DFT results

Q: What does HSE06 give for Co at the Ni position (Co_Ni) in Al4NiSi2Y2 (space group C2/m) (1 of 4 replaced)?
A: The near-Fermi-level density of states (DOS, window half-width ≈ 0.4 eV) is 0.257 states/eV per atom.

Q: What does HSE06 give for Au substituting for Mn in Na2PbMnCl6 (space group R3) (1 in 4) (remark: doubtful: the run may have ended in a false, metastable or unconverged electronic or spin state)?
A: The calculated largest E_g near the Fermi energy is 2.955 eV and the calculated gap between the highest occupied and lowest unoccupied levels is 0.000 eV.

Task: estimate the PBEsol result for the (11-20) Co2La surface (space group P6/mmm) (5.8 Å slab).
Answer: surface formation energy 1.72 J/m^2

Task: estimate the HSE06 result for the (100) Cu2La3Ni7 surface (space group C2/m) (4.1 Å slab).
Answer: near-Fermi-level density of states (DOS, window half-width ≈ 0.2 eV) 0.253 states/eV per atom

Q: What does HSE06 give for the (010) surface of Pb3SeTe2 (space group Pmmn) (9.5 Å film)?
A: The surface formation energy is 0.19 J/m^2.

Task: estimate the WC result for the (100) AsCuGa2Te2 surface (space group I-4m2) (6.2 Å slab) (remark: doubtful: it includes the strain energy of another functional's geometry).
Answer: surface formation energy 0.58 J/m^2

Task: estimate the SevenNet-0 (machine-learned potential) result for Cu at the Zn position (Cu_Zn) in Cd3SSe3Zn (space group Amm2) (1 of 4 replaced).
Answer: substitution energy E_sub 1.32 eV

Task: estimate the MEAM (force field) result for the (0001) CoFe6 surface (space group R-3m) (17.0 Å slab).
Answer: surface formation energy 2.63 J/m^2

Q: What does r2SCAN give for CoFe8PdPt6 (space group P-1)?
A: The crystal density is 13.56 g/cc, the average nearest-neighbor distance ⟨d_NN⟩ is 2.522 angstrom, the length of lattice vector a is 4.505 angstrom, the length of lattice vector b is 7.125 angstrom, the length of lattice vector c is 7.147 angstrom and the average distance d_avg from Co to the 12 nearest atoms is 2.626 angstrom.

Task: estimate the PBEsol result for AgNiPt2 (space group R-3m) (remark: without LO-TO splitting).
Answer: top zone-centre optical mode 253 cm-1

Q: What does HSE06 give for the (100) Pd3Se2 surface (space group Cmcm) (5.4 Å slab)?
A: The work function Φ is 4.99 eV.

Q: What does r2SCAN give for a neutral vacancy on the Cu sublattice (V_Cu) (next to 6 Cu and 8 Ti) in Cu3MoTi4 (space group P4/mmm) (32-atom supercell)?
A: The mean outward relaxation of the nearest neighbours around the defect is -0.046 angstrom and the max. displacement of host atoms is 0.097 angstrom.

Task: estimate the r2SCAN result for the (100) CdSe surface (space group Pmmn) (6.5 Å slab).
Answer: calculated minimum direct band gap 1.895 eV
When bulk CdSe (P63mc) is measured, the band gap is 1.7 eV (300 K).

Task: estimate the r2SCAN result for Ca3Mg6SbP2As3 (space group P31m).
Answer: calculated E_g 1.60 eV

Q: What does EAM (force field) give for Pt8PdCu2 (space group C2/m) (remark: without LO-TO splitting)?
A: The top zone-centre optical mode is 202 cm-1.

Task: estimate the HSE06 result for the (11-20) B2PSb surface (space group R3m) (8.6 Å slab).
Answer: valence band maximum below the vacuum level 5.33 eV

Task: estimate the HSE06 result for the (100) N5Nb2Zr3 surface (space group C2/m) (4.6 Å slab).
Answer: work function Φ 4.45 eV

Task: estimate the PBEsol result for Ca at the vanadium position (Ca_V) in B2 RuV (1 of 16 replaced).
Answer: substitution energy E_sub 1.51 eV

Task: estimate the PET-OMAD-S (machine-learned potential) result for the (101) surface of Ta5W4Mo (space group P4/mmm) (12.6 Å film).
Answer: surface formation energy 3.45 J/m^2

Task: estimate the HSE06 result for Ge6SbSi9 (space group C2/m) (distant dopant pair) (remark: doubtful: it includes the strain energy of another functional's geometry).
Answer: energy change ΔE on forming the pair from isolated defects 0.075 eV

Q: What does PBEsol give for a neutral vacancy on the Cs sublattice (V_Cs) in cubic perovskite CsF3Fe (35 atoms per supercell, pure elements as reference)?
A: The ΔE_f is 2.33 eV.

Q: What does LAK give for Zr at the Al position (Zr_Al) in B2 AlRu (1 of 16 replaced) (remark: doubtful: it includes the strain energy of another functional's geometry)?
A: The substitution energy E_sub is -0.02 eV.

Q: What does PET-MAD-S 1.6 (machine-learned potential) give for a neutral vacancy on the Mo sublattice (V_Mo) in C4MoWZr2 (space group P2/m) (32 atoms per supercell, pure elements as reference)?
A: The ΔE_f is 3.37 eV.

Q: What does HSE12s give for CoCrRh2 (space group I4/mmm)?
A: The near-Fermi-level density of states (DOS, window half-width ≈ 0.2 eV) is 0.509 states/eV per atom, the spin polarisation near the Fermi level is 28.20 % and the largest local magnetic moment (spin contribution) is 3.502 Bohr magnetons.

Task: estimate the r2SCAN result for Sc at the Ca position (Sc_Ca) in Al2CaO4 (space group P2_1/m) (1 of 4 replaced).
Answer: substitution energy E_sub 1.64 eV

Q: What does vdW-DF3-opt2 give for neutral Nb on the Mg site (Nb_Mg) in MgNbPt2 (space group P4/mmm) (32 atoms per supercell, pure elements as reference) (remark: doubtful: it includes the strain energy of another functional's geometry)?
A: The ΔE_f is 1.62 eV.

Task: estimate the HSE06 result for the (100) CaF6Ti surface (space group C2/m) (4.1 Å slab).
Answer: calculated minimum direct band gap 6.908 eV

Q: What does HSE06 give for the (100) Pt7Sb2Sn surface (space group I4/mmm) (5.9 Å slab) (remark: doubtful: it includes the strain energy of another functional's geometry)?
A: The surface formation energy is 1.40 J/m^2.

Q: What does r2SCAN give for the (010) Cu2SnTe3 surface (space group Imm2) (6.4 Å slab)?
A: The surface formation energy is 0.31 J/m^2.

Task: estimate the r2SCAN+D3(BJ) result for the (100) AlCu2Se2Te surface (space group Cmc2_1) (17.7 Å slab).
Answer: work function Φ 5.57 eV

Q: What does r2SCAN give for a neutral C interstitial defect (C_i) in InPt2ScSr (space group I-4m2) (25-atom supercell)?
A: The near-Fermi-level density of states (DOS, window half-width ≈ 0.4 eV) is 0.524 states/eV per atom.

Q: What does rSCAN give for LaO4Sb (space group C2/c) (remark: doubtful: it includes the strain energy of another functional's geometry)?
A: The E_f is -2.63 eV atom⁻¹.